Crystal, Space group, Functional, Reflectance (λ = 450 nm) [%], Reflectance (λ = 550 nm) [%], Reflectance (λ = 633 nm) [%], Reflectance (λ = 650 nm) [%]
Mg6NiAg5, Immm, DFT-r2SCAN, 79, 74, 68, 68
Y2CoRuSi2, P-4m2, DFT-r2SCAN, 45, 46, 46, 47
LaFeGeN, P4/nmm, DFT-r2SCAN, 35, 35, 39, 38
SrLaSn2, P4/mmm, DFT-r2SCAN, 53, 52, 54, 54
Ti5Ga4, P6_3/mcm, DFT-r2SCAN, 48, 49, 52, 53
BaCuInSn2, Imm2, DFT-r2SCAN, 61, 59, 58, 58
TaRu3P2, Pmc21, DFT-r2SCAN, 53, 56, 55, 55
Hf3Zr3AlSb2, P-62m, DFT-r2SCAN, 43, 50, 59, 59
CaAu10In, Pmmm, DFT-r2SCAN, 53, 56, 65, 66
YSc5Al6, Immm, DFT-r2SCAN, 55, 61, 61, 61
ScMgCu4, F-43m, DFT-r2SCAN, 60, 62, 65, 65
AuBiAs, P3m1, DFT-r2SCAN, 84, 86, 86, 86
Ag2AuZn2, Immm, DFT-r2SCAN, 69, 71, 75, 77
Ti3MoCo2, P4/mmm, DFT-r2SCAN, 56, 54, 56, 56
NdScGe, I4/mmm, DFT-r2SCAN, 45, 46, 50, 50
CaAuIn3, P2_1/m, DFT-r2SCAN, 66, 64, 66, 66
Cu5Au2Zn5, C2/m, DFT-r2SCAN, 54, 64, 85, 87
NbNi4Al5, P4/mmm, DFT-r2SCAN, 48, 49, 55, 56
Pd4Cu5Al, P-1, DFT-r2SCAN, 57, 62, 65, 65
In4SbTe3, I4/mmm, r2SCAN+rVV10, 61, 52, 47, 45
SrLaIr2Ge4, Amm2, DFT-r2SCAN, 40, 46, 52, 52
LaSc5Ru6, Immm, DFT-r2SCAN, 42, 47, 47, 47
PdI2Br, Pmmn, r2SCAN+rVV10, 37, 46, 54, 56
CaIrGeSi2, I4mm, DFT-r2SCAN, 51, 54, 57, 58
CoIr3, P6_3/mmc, DFT-r2SCAN, 65, 69, 70, 70
La2Pd4GaSn, P-3m1, DFT-r2SCAN, 36, 33, 46, 50
La2Pt3CuSb4, P-4m2, DFT-r2SCAN, 50, 52, 49, 48
TaGa2, I4_1/amd, DFT-r2SCAN, 47, 55, 57, 57
Sc2Zr5Al, Amm2, DFT-r2SCAN, 56, 56, 59, 59
YNi2Zn9, I41/amd, DFT-r2SCAN, 60, 56, 59, 60
ZrIn2Al, I-4m2, DFT-r2SCAN, 60, 56, 51, 50
La2Y3Ag3, Immm, DFT-r2SCAN, 51, 60, 65, 65